We ran PBE0-D3(BJ)//ωB97X-D3(BJ) on the gas-phase dissociative ionization e⁻ + CoCp(CO)(NCMe) → CoCp(NCMe)⁺ (rearranged) + CO + 2 e⁻ (NCMe: acetonitrile) (remark: not checked against measurements; a ground state's spin is unsure) and found that its minimum energy thermochemically required for the reaction at 0 K is 6.74 eV. When an O atom (bonded to 1 In, 1 Ga and 1 Zn; 3.18 Å from the defect) at an O vacancy with one H 4.2 Å away (charge -1; as H on metal; the missing O was bonded to 2 In, 1 Ga and 1 Zn; the metals nearest to the vacant site are In at 1.6 Å, In at 2.0 Å, Zn at 2.2 Å, Ga at 3.3 Å and Ga at 3.4 Å) in a-InGaZnO₄ is calculated with r²SCAN (remark: not checked against measurements; a learned potential made the glass; metals trap two of the electrons, and in HSE06 such forms are almost never as stable as charge +1; without the cell's charged background, about 0.2 eV higher per unit of positive charge; with the core hole its sign may differ), the O 1s binding energy shift in the initial-state approximation, relative to the O mean in the pristine film is -0.06 eV and the O 1s binding energy shift in the initial-state approximation, relative to the same atom without the defect is 0.10 eV. When a B-on-Ga substitution in corundum-type gallium sesquioxide (q = +4, B relaxed off-site, no electron–phonon scattering, defect density 1e20 cm⁻³, isotropic average) is calculated with r2SCAN + T-matrix and Boltzmann transport (remark: this method missed its lab check on dopants that give free carriers; rough, as an atom is too loosely held to be harmonic), the lattice thermal conductivity κL at 300 K in the mass-only approximation for defect scattering is 15.8 W/mK. When interstitial Rh in beta-Si3N4 in P63/m (charge 0, spin 1/2, about C1 symmetry, nucleus: Rh with 4 N at 2.38 to 2.58 Å and 2 Si at 2.52 to 2.72 Å, part of the defect and with the most spin) is calculated with HSE (remark: transition-metal guests' couplings missed their lab check; the orbital term is left out, and may be large), the rhodium-103 principal hyperfine constant smallest in magnitude is 42.3 MHz, the second-largest-magnitude principal value of the ¹⁰³Rh hyperfine tensor is 85.3 MHz, the largest-magnitude principal value of the ¹⁰³Rh hyperfine tensor is 128 MHz and the core-polarization part of the isotropic ¹⁰³Rh hyperfine coupling is 16.0 MHz. When SiH₃CH₃* → SiH₂CH₃* + H* on Si-terminated TaSi₂(101̄2) with 11.8 Si/nm² preadsorbed (surface cell area 1.53 nm²) is calculated with optB88-vdW//rev-vdW-DF2 (remark: the same calculation in rev-vdW-DF2 missed its lab check on clean surfaces' barriers), the activation energy from the adsorbed reactant is 0.66 eV, the transition-state energy relative to the separately adsorbed products is 1.76 eV and the saddle-point energy with respect to the gaseous reactant is 0.18 eV. When the gas-phase ion-pair formation e⁻ + MgCpCl → MgCp⁺ + Cl⁻ + e⁻ is calculated with r2SCAN-D4//ωB97X-D3(BJ) (remark: not checked against measurements), the minimum energy thermochemically required for the reaction at 0 K is 7.89 eV. When a Zn atom (bonded to 4 O; 2.30 Å from the defect) at two interstitial H from a split H2 (charge 0; as one H on metal and a hydroxyl; the metals nearest to either H are In at 1.8 Å, Zn at 2.3 Å, Zn at 2.4 Å, In at 2.8 Å and In at 2.8 Å) in a-InZnO (In:Zn = 5:1) is calculated with HSE06 on r2SCAN geometries (remark: such values missed their lab check; a learned potential made the glass), the ⁶⁷Zn NQCC (C_Q) is 23.3 MHz. We ran r2SCAN ΔSCF on r2SCAN+rVV10 geometries on a C atom (bonded to 2 H and 2 C; one of 5 alike) of intact adsorbed (1,5-cyclooctadiene)(ethylcyclopentadienyl)iridium on Ir(111), with a quarter layer of O in fcc hollows (2×2) (coverage 0.98 per nm²) (remark: not checked against measurements; the hole is probably overscreened in this small cell; a charge-transfer final state, so the main line may lie higher) and found that its core-level C 1s binding-energy shift (relative to C bonded to 2 H and 2 C in gaseous Ir(EtCp)(cod), a mean over 5 such atoms, after adding the adsorbate-free surface's work function) is 1.14 eV and its final-state (screening) part of the C 1s shift (relative to C bonded to 2 H and 2 C in gaseous Ir(EtCp)(cod), a mean over 5 such atoms, after adding the adsorbate-free surface's work function) is -0.79 eV. When a freestanding ZrO₂ membrane with (1̄11) faces and 6 cation layers, derived from the monoclinic P21/c polymorph (H₂O-covered faces (2 per face), doped with 2 Gd on Zr sites and 1 O vacancy per 44 Å² cell, dopants one cation layer below the surface) is calculated with PBEsol on r2SCAN+rVV10 geometries (remark: the same calculation in r2SCAN+rVV10 missed its lab check), the seg. energy w.r.t. mid-slab (favorable if negative) is -0.257 eV per Gd. We ran dielectric-dependent r2SCAN hybrid on r2SCAN geometries on P vacancy at the In-type core of the pure-edge Lomer dislocation in cubic indium monophosphide (InP) in F4̄3m, #216 (Burgers vector 1/2⟨110⟩, line along ⟨110⟩, glide plane (001), core structure: 5/7 ring, one defect per 16.7 Å of line) (remark: the same calculation in r2SCAN missed its lab check in Si; includes the potential of a charged line, which depends on the cell; the crystal between the cell's cores is strongly sheared) and found that its dislocation binding energy of the defect with charge +1, positive if attractive is 2.05 eV. When the reaction SiH3CH3* → CH3* + SiH3* on Si-terminated tetragonal MoSi2(112) precovered with 12.1 O per nm² (1.24 nm² cell) is calculated with harmonic transition-state theory on RPBE//rev-vdW-DF2 (remark: the surface itself rearranges; the layer has a lower arrangement that the search missed; may include a further rebuilding of the surface; only an estimate, as no saddle converged), the log₁₀ of the forward rate constant kf (s⁻¹) at 200 °C is -8.4, the log₁₀ of the forward rate constant kf (s⁻¹) at 300 °C is -5.1 and the log₁₀ of the forward rate constant kf (s⁻¹) at 400 °C is -2.8. When a Ti-on-Hf substitution next to a N interstitial defect in m-hafnium(IV) oxide (charge 0, spin 1/2, about C1 symmetry, nucleus: Ti with 7 O at 1.94 to 2.54 Å and 1 N at 2.04 Å, part of the defect, 2.04 Å from the atom with the most spin) is calculated with HSE (remark: transition-metal guests' couplings missed their lab check; this charge is never the stable one; much of the isotropic part may be the PAW potential's error; the orbital term is left out, and may be large), the principal value of A(⁴⁷Ti) with the smallest magnitude is 1.04 MHz, the ⁴⁷Ti principal hyperfine coupling constant (intermediate in magnitude) is 2.03 MHz, the ⁴⁷Ti hyperfine matrix eigenvalue with the largest absolute value is 2.69 MHz and the core contribution to A_iso(⁴⁷Ti) is -2.73 MHz. We ran r2SCAN+rVV10 on a Si atom (in C4H13N2Si; bonded to H and 2 N, and to O of the surface) of the adsorbed product of the step O-H* + SiH(NMe2)3 → O-SiH(NMe2)2* + HNMe2 on (0001) face of wurtzite-structure ZnO after hydroxylation, carrying 5.6 OH bridges per nm² (coverage = 0.92/nm2) (remark: the slab has an unscreened polarization field; the product may have lower forms) and found that its Si–H bond length is 1.50 Å, its shortest Si–N bond length is 1.73 Å, its max. Si-N bond distance is 1.74 Å, its distance from adsorbate Si to the bonded surface O atom is 1.60 Å and its height z (z = 0 at the top heavy atom of the adsorbate-free surface) is 1.7 Å. When In₂O₃:Pb (Ia-3, 6.25% of In sites, [Pb] = 1.9×10²¹ cm⁻³) (charge-neutral periodic doping, site bonded to 6 oxygen atoms, cell fixed to the undoped r2SCAN lattice, dopant site symmetry 2, no spin-orbit interaction) is calculated with TASK on r2SCAN geometries (remark: not checked against measurements; another form is close in energy, and other methods may prefer it; its carriers are neither clearly free nor bound), the valence-band shift ΔEv relative to the undoped crystal, aligned at the host cores is -0.023 eV, the unfolded spectral weight of the valence band maximum is 99 %, the Pb share of the VB edge is 0.7 % and the valence band edge spin splitting (minority minus majority) is 0.046 eV. We ran optB86b-vdW on r2SCAN geometries on vacancy-mediated In diffusion in cubic RuTi in Pm3̄m, #221 (substitutional on the Ru site, paired with V_Ru) (remark: the same calculation in r2SCAN missed its lab check; a structure wasn't relaxed in its final electronic state; an upper bound) and found that its Q at fixed vacancy concentration is 3.89 eV. When B on Mg's site next to B on Mg's site in MgO in Fm-3m (charge -1, spin 1/2, about C2v symmetry, nucleus: O with 1 B at 1.50 Å and 5 Mg at 2.10 to 2.24 Å, 1.5 Å from the atom with the most spin, mean of 2 alike) is calculated with HSE, the isotropic ¹⁷O HFCC is -2.67 MHz, the ¹⁷O anisotropic HFCC A_aniso (A∥ = A_iso + 2A_aniso) is -6.17 MHz, the ¹⁷O CQ is -3.84 MHz, the asymmetry parameter of the electric-field-gradient (EFG) tensor is 0.34, the N↑ − N↓ in the atom's Voronoi cell is 0.034 electrons and the p-orbital spin population in the atom's PAW sphere is 0.019 electrons. When SiH₃SiHSiH₃ adsorbed on the Si-terminated (011) surface of MnP-type RhSi (axes b < a < c) with 12.6 Si per nm² adsorbed beforehand (surface cell area 1.58 nm²) is calculated with rev-vdW-DF2 (remark: the search may have missed a lower arrangement of the layer), the net QTAIM charge on the adsorbate is 0.05 e, the ΔΦ_ads is -0.09 eV and the highest adsorbate normal-mode frequency (harmonic approximation) is 2162 cm^-1. We ran r²SCAN on an O atom (neighbours Ga at 1.81 Å (which has 4 O), Zn at 1.91 Å (3 O), Zn at 1.93 Å (4 O); 3.91 Å from the defect) at an O vacancy holding one H (charge 0; as H on metal; the missing O was bonded to 1 Ga and 3 Zn; nearest metals Ga at 2.0 Å, Zn at 2.0 Å, Zn at 2.3 Å, Zn at 2.4 Å and Ga at 3.6 Å) in a-GaZnO (Ga:Zn = 1:2) (remark: a learned potential made the glass; this form is never the stable one in HSE06) and found that its s contribution to the local spin moment in the PAW sphere is 0.004 electrons and its p-orbital spin population in the atom's PAW sphere is 0.036 electrons. We ran r²SCAN on a Zn atom (bonded to 4 O; 2.49 Å from the defect) at interstitial H (charge -1; as a hydroxyl; nearest metals Ga at 2.4 Å, Zn at 2.5 Å, Ga at 2.7 Å, Zn at 2.8 Å and Ga at 2.9 Å) in a-GaZnO (Ga:Zn = 2:1) (remark: not checked against measurements; a learned potential made the glass; metals trap two of the electrons; includes a lasting rearrangement of the glass; without the cell's charged background, about 0.2 eV higher per unit of positive charge; with the core hole its sign may differ) and found that its Zn 1s binding energy shift in the initial-state approximation, relative to the Zn mean in the pristine film is -0.15 eV and its Zn 1s binding energy shift in the initial-state approximation, relative to the same atom without the defect is 0.45 eV. When a ligand-exchange intermediate for Ti(CH₃)Cl₃(g) + Zn(C₂H₅)₂(g) → Ti(C₂H₅)Cl₃(g) + Zn(C₂H₅)(CH₃)(g) (singlet, whose only reacting bonds are the old Ti-C and the new Ti-C, off the path) is calculated with PW6B95-D3(BJ)//ωB97X-D3(BJ) (remark: not checked against measurements), the H(298 K) − ΣH(free reactants, 298 K) is -48.7 kJ/mol. We ran ωB97M-V/SMD//B3LYP-D4 on the fourth intermediate in the aqueous cleavage of the Si-N bond of Si(NH2)(OH)2-NH2 (a cluster model of silicon nitride) by OH⁻ (3 further explicit waters, etchant at 1 mol/L, associative path; at this point: adduct) and found that its Wiberg bond index of the Si–N bond to the leaving group is 0.29. We ran B2GP-PLYP-D3(BJ)//ωB97X-D3(BJ) on the gas-phase dissociation Ge(NH2)(dmamp) → Ge(NH2) + dmamp (dmamp: 1-dimethylamino-2-methyl-2-propoxo) (remark: not checked against measurements) and found that its bond dissociation energy at 0 K is 4.33 eV. We ran LDA on polar orthorhombic (Pca21) ZrO2 with Al on 6.25% of the cation sites and W on 3.12% of the cation sites (stress-free, one quasi-random Zr29Al2WO64 cell, uniform polarization reversal through the tetragonal structure) (remark: not checked against measurements; the tetragonal structure is distorted) and found that its polarization reversal barrier is 26.0 meV per formula unit, its end-point energy difference of the switching path (final minus initial) at fixed dopant arrangement is 9.6 meV per formula unit and its c-axis spontaneous polarization, half the polarization change on switching is 51.2 μC/cm². When Nb_3 cluster on TiN(111) with O at 100% of the next-layer N sites (unreacted on the surface) is calculated with GGA-PBEsol (remark: the same calculation in r2SCAN+rVV10 missed its lab check; rests on an intact structure that is metastable against reacting with the surface; an idealized termination), the energy difference between heaped or upright and flat-lying structures (former minus latter) is 1.57 eV. When a Ru-on-Bi substitution in Aurivillius-phase strontium bismuth tantalum oxide in Cmc2₁, #36 is calculated with G0W0@r2SCAN + r2SCAN relaxation energies (remark: less sure for a partly filled d or f shell; the host's gap is unsure; not converged with the cell's size; not checked against measurements), the (-/0) charge transition level above the VBM is 3.39 eV. When the etch step ClF3(g) → ClF (near the surface, with no covalent bond to it) + F (on 1 Ge) + F (on 1 Si) (ClF3 breaking its Cl-F bond) on bare Si₀.₅Ge₀.₅(100) with buckled dimers (p(2×2)) (1.22 nm² surface cell) is calculated with r2SCAN+rVV10 (remark: a lower product lies off this path; one random arrangement of the alloy), the ZPE correction to the reaction energy (separated reactants → product) is 0.01 eV. We ran PBEsol ΔSCF on r2SCAN+rVV10 geometries on a Br atom (bonded to Ti, and to 2 Ru of the surface; Br-Ti 2.86 Å, Br-surface Ru 2.61 to 2.62 Å) of intact adsorbed TiBr4 on Ru(0001)-(2×2) with 0.25 ML of O in hcp sites (coverage = 0.99/nm2) (remark: its lab check passed, but had no case like this; partly dissociated, with a bond stretched by over 18%; at best metastable, as a reacted form is lower; a bond of the surface opens) and found that its Br 3d5/2 core-level binding energy relative to EF (calibrated against one experimental peak) is 69.09 eV. When a Ni-on-La substitution in A-type lanthanum sesquioxide (charge -1, spin 1, about C3v symmetry, nucleus: Ni with 4 O at 2.00 to 2.03 Å, part of the defect and with the most spin) is calculated with HSE (remark: transition-metal guests' couplings missed their lab check; the orbital term is left out, and may be large), the ⁶¹Ni anisotropic hyperfine interaction constant b (A∥ = a + 2b) is 1.04 MHz. When an O-on-C substitution next to a H interstitial defect in zinc-blende carborundum (3C polytype, charge +1, C2v symmetry, local vibrational mode: the 3rd highest of 3) is calculated with PBEsol at r2SCAN's lattice (remark: may lie within the host's longitudinal optical band), the harmonic vibrational frequency (90-site supercell, single k-point) is 986 cm^-1. When O3 adsorbed on bare amorphous Al2O3 (coverage 0.90 per nm², intact) is calculated with r2SCAN+rVV10 (remark: one small patch, and a learned potential made the glass), the net atoms-in-molecules (Bader) charge on the adsorbate is -0.50 e, the vacuum level shift upon adsorption is -0.22 eV and the absolute value of the Hirshfeld magnetic moment on the adsorbate is 0.43 μB. We ran DD-PBE0 on HSE06 geometries on a C-on-O substitution next to a Ga-on-Zr substitution in monoclinic zirconium(IV) oxide (charge +2, spin 1/2, on the O site with 3 Zr at a mean 2.09 Å, about C1 symmetry, nucleus: Zr with 6 O at 2.02 to 2.28 Å and 1 C at 2.68 Å, 2.68 Å from the atom with the most spin) (remark: the isotropic part is numerically unsure by about 3 MHz; the isotropic part lacks core polarization) and found that its isotropic ⁹¹Zr HFCC is 0.62 MHz. When an O atom (bonded to 1 In, 1 Ga and 1 Zn; 2.22 Å from the defect) at interstitial H (charge -1; as a hydroxyl; nearest metals Ga at 2.4 Å, Ga at 2.7 Å, Ga at 2.7 Å, Zn at 2.7 Å and Zn at 2.7 Å) in amorphous indium gallium zinc oxide with an atomic ratio of In:Ga:Zn = 1:3:2 is calculated with r²SCAN (remark: not checked against measurements; a learned potential made the glass; metals trap two of the electrons, and in HSE06 such forms are almost never as stable as charge +1; includes a lasting rearrangement of the glass; without the cell's charged background, about 0.2 eV higher per unit of positive charge; with the core hole its sign may differ), the O 1s binding energy shift in the initial-state approximation, relative to the O mean in the pristine film is -0.33 eV and the O 1s binding energy shift in the initial-state approximation, relative to the same atom without the defect is 0.23 eV.